Simulation summary

compound & space group & functional & density of states within about 0.2 eV of the Fermi level [states/eV per atom] \\
\hline
AgCo3Al4 & P4/mmm & PBEsol & 0.500 \\